DFT results

1. interstitial F solute at the (131) twin grain boundary in C54-type TiSi2, 1.37 solutes/nm², a < b < c setting: r2SCAN (remark: not checked against measurements) segregation energy relative to the equivalent site in bulk TiSi2 (negative if bound), most stable site -1.00 eV